{"compound": "CaMgSe2", "space_group": "#115", "method": "PET-OMAD-S (machine-learned potential)", "mixing enthalpy with respect to F-43m MgSe and F-43m CaSe [meV/atom]": 24.32}
{"compound": "CaMg5Se6", "space_group": "#8", "method": "r2SCAN+rVV10", "remark": "doubtful: it includes the strain energy of another functional's geometry", "mixing enthalpy with respect to F-43m MgSe and F-43m CaSe [meV/atom]": 16.13}